DFT results

Within r2SCAN+rVV10, CsTlPuSe3 [P21/m] is found to have a number of 5f electrons per plutonium atom in filled states of 5.1, an occupied Pu 5f band centre relative to the VBM of -1.36 eV, a number of 4p electrons per selenium atom in filled states of 4.5 and an occupied Se 4p band centre relative to the VBM of -1.74 eV. Within r2SCAN+U+rVV10, RbCo2SbCl8 [R-3] is found to have a number of 5p electrons per antimony atom in filled states of 1.9, a number of 3p electrons per chlorine atom in filled states of 5.5 and an occupied Cl 3p band centre relative to the VBM of -2.25 eV.